## Mo(SO4)2 [P-1]
r²SCAN+U+rVV10 results
elastic constant C24: -0.6 GPa
elastic constant C25: 0.1 GPa
elastic constant C26: 3.4 GPa
elastic constant C34: 1.9 GPa
elastic constant C35: 2.3 GPa
elastic constant C36: 0.2 GPa

## AgIn2Ga [Amm2]
DFT (r2SCAN) results
elastic constant C11: 62.5 GPa
elastic constant C12: 39.1 GPa
elastic constant C13: 51.5 GPa
elastic constant C22: 59.1 GPa
elastic constant C23: 55.8 GPa
elastic constant C33: 83.0 GPa

## PbHg₂S₂I₂ [P4/mbm]
r²SCAN+rVV10 results
elastic constant C11: 47.6 GPa
elastic constant C12: 28.6 GPa
elastic constant C13: 27.3 GPa
elastic constant C33: 40.6 GPa
elastic constant C44: 17.1 GPa
elastic constant C66: 15.4 GPa

## TbCu(SO4)(OH)3 [Pnma]
DFT (r2SCAN) results
elastic constant C11: 122 GPa
elastic constant C12: 64.0 GPa
elastic constant C13: 55.1 GPa
elastic constant C22: 155 GPa
elastic constant C23: 60.0 GPa
elastic constant C33: 138 GPa

## CaIrSi [Pnma]
DFT (r2SCAN) results
elastic constant C44: 73.5 GPa
elastic constant C55: 57.9 GPa
elastic constant C66: 72.0 GPa

## Rb2Mn3O4 [C2/c]
r²SCAN+U results
elastic constant C44: 30.9 GPa
elastic constant C55: 18.5 GPa
elastic constant C66: 27.2 GPa
elastic constant C15: -1.2 GPa
elastic constant C25: 1.4 GPa
elastic constant C35: 3.1 GPa

## Nb₂CoIrSn₂ [Pm]
DFT (r2SCAN) results
elastic constant C46: -5.9 GPa

## Ni₂InGe [P2₁/m]
DFT (r2SCAN) results
elastic constant C46: -11.3 GPa

## Ba₂TeS [Pmmn]
r²SCAN+rVV10 results
elastic constant C11: 67.8 GPa
elastic constant C12: 11.8 GPa
elastic constant C13: 36.6 GPa
elastic constant C22: 86.7 GPa
elastic constant C23: 11.8 GPa
elastic constant C33: 67.9 GPa

## C₁₄H₁₈Cl₂N₂Pd [P1̄]
r²SCAN+rVV10 results
elastic constant C24: -1.3 GPa
elastic constant C25: 0.6 GPa
elastic constant C26: 0.1 GPa
elastic constant C34: 3.5 GPa
elastic constant C35: 1.6 GPa
elastic constant C36: -1.0 GPa

## WO(PO₄) [C2/c]
r²SCAN+U results
elastic constant C44: 38.3 GPa
elastic constant C55: 155 GPa
elastic constant C66: 42.4 GPa
elastic constant C15: 75.5 GPa
elastic constant C25: -3.3 GPa
elastic constant C35: -62.3 GPa

## SrCaCuSb₂ [Cmc2₁]
r²SCAN+rVV10 results
elastic constant C44: 11.6 GPa
elastic constant C55: 27.2 GPa
elastic constant C66: 40.4 GPa